H2 adsorbed on Rh(111) precovered with 1.3 (Cp) per nm², 1.57 nm² cell
functional: rev-vdW-DF2
remark: it may split as it lands
net Bader charge of the adsorbate: -0.01 e
change in work function due to adsorption: -0.08 eV
highest adsorbate normal-mode frequency (harmonic approximation): 2123 cm⁻¹

aqueous cleavage of the Hf-O bond of Hf(OH)3-OTi(OH)3 (a cluster model of doped or mixed HfO2) by H2O2 (keeping its O-O bond), 3 additional explicit water molecules, 1 M etchant, alternative to the lowest pathway found, incoming group binds to the metal first
functional: LC-ωPBE-D3(BJ)/SMD//B3LYP-D4
remark: this method missed its lab check; the metal has fewer neighbors than in many solids, so may react far more easily than its film; the metal may hold too few waters; ωB97M-V's barriers on metals are below measured ones; forms with a further bridge, which can be much lower, were left out
effective activation Gibbs energy at 25 °C (maximum rise above the lowest preceding minimum, reactants included): 72.1 kJ/mol

ZrHfO$_{4}$ (Cmmm), sulfur-for-oxygen substitution, 4j position with 2 Hf + 1 Zr coordination, d$_{mean}$ = 2.10 Å
functional: r²SCAN with HSE06 band edges
remark: a further charge may be stable
most positive thermodynamically stable charge state: 6 e
q$_{min}$ (lowest stable charge state): 0.00 e

Ta (Im$\bar{3}$m), F at a vacancy trap site, fluorine with 5 Ta in its first coordination shell
functional: RPBE on rescaled r²SCAN geometries
remark: not checked against measurements
ZPE-uncorrected E$_{bind}$(F_i–vacancy) with attraction taken as positive: 1.96 eV
energy released when the vacancy captures an interstitial F atom (positive if exothermic, with r²SCAN zero-point correction): 1.97 eV